Calculated properties

Compound, Symmetry, Theory, Remark, Mixing energy relative to Ga4PAs2Sb and In4PAs2Sb in the Pm structure [meV atom⁻¹]
monoclinic InGa3PAs2Sb, "Pm, No. 6", hybrid DFT (HSE06), doubtful: it includes the strain energy of another functional's geometry, 45.76
monoclinic In3GaPAs2Sb, "Pm, No. 6", hybrid DFT (HSE06), doubtful: it includes the strain energy of another functional's geometry, -5.097